EAM (force field) predicts that Co5Al (P4/mmm) (remark: doubtful: it relaxed to a cell whose proportions differ from the given one's by over 8%) has a shear modulus (VRH average) of 47.03 GPa, a Young's modulus (Voigt–Reuss–Hill average) of 125.4 GPa, an elastic stiffness constant C11 of 198.3 GPa, an elastic stiffness constant C12 of 57.49 GPa, an elastic stiffness constant C13 of 115.1 GPa and an elastic stiffness constant C33 of 162.7 GPa.